Computed values

| Formula | Space group | System | Method | Remark | Surface energy [J/m²] |
|---|---|---|---|---|---|
| hexagonal SrTaAsS | No. 186 | (10$\bar{1}$1) slab | DFT-r2SCAN | may be polar | 0.8 |
| LiBaSb | P63/mmc | (10-13) surface | r²SCAN+rVV10 | perhaps lowered by a distortion | 0.7 |